Computed values

1. the gas-phase dissociative electron attachment e⁻ + SnH2(thf) → SnH(thf)⁻ (as loosely held pieces) + H, thf: tetrahydrofuran: CCSD(T)//ωB97X-D3(BJ) (remark: not checked against measurements) thermodynamic threshold energy at 0 K 1.86 eV
2. gas-phase dissociative electron attachment e⁻ + Mo(EtCp)(CO)2(NO) → Mo(CO)2(NO)⁻ + EtCp: ωB97M-V//ωB97X-D3(BJ) (remark: not checked against measurements) thermodynamic threshold energy at 0 K 3.56 eV
3. gas-phase dissociative ionization e⁻ + BHMeCl → BHCl⁺ + CH3 + 2 e⁻: B2GP-PLYP-D3(BJ)//ωB97X-D3(BJ) (remark: not checked against measurements) thermodynamic threshold energy at 0 K 11.95 eV
4. gas-phase reaction e + InH3(CO) → InH3⁺ + CO + 2e (dissociative ionization, cation as a weakly bound fragment complex): PBE0-D3(BJ)//ωB97X-D3(BJ) (remark: not checked against measurements) thermodynamic threshold energy at 0 K 9.71 eV